Q: What does r2SCAN meta-GGA give for the nearest metal to an H on metal at interstitial H (charge -1) in amorphous InGaZnO4 quenched at 270 K/ps (remark: such values missed their lab check, which had only other elements; a learned potential made the glass; some sites include a lasting rearrangement of the glass; most sites probably have a lower form)?
A: The mean magnitude of the ¹¹⁵In quadrupolar coupling constant C_Q over 6 sites where that atom is In is 318 MHz, the min abs(C_Q) for ¹¹⁵In over 6 sites where that atom is In is 161 MHz, the largest ¹¹⁵In NMR quadrupolar coupling magnitude C_Q among 6 sites where the atom in question is indium is 482 MHz and the 1σ spread in the magnitude of C_Q(¹¹⁵In) across 6 In sites is 110 MHz.